- W2SSe3 (space group P3m1), neutral W vacancy (V_W) (next to 3 S and 3 Se), 24-atom host supercell, chemical potentials taken from the elemental phases: GGA-PBE (remark: doubtful: it includes the strain energy of another functional's geometry) formation energy 5.02 eV
- SnSiO4(100) (space group Pmn21), film thickness 8.9 Å: r²SCAN surface energy 1.40 J/m2
- Al2O3, (0001) film, about 9 Å thick, with Ga for the outermost Al: GGA-PBEsol ionization energy 6.37 eV
- AlCu (space group C2/m), (100) surface, 4.3 Å film: LDA density of states within about 0.2 eV of the Fermi level 0.251 states/eV per atom